Computed values

At the GGA-PBEsol level, CaYPt2 [No. 123] (+0.75% axial strain in the [001] direction) shows a lowest optical-branch frequency at the BZ center (negative for an imaginary mode) of 73.56 cm-1.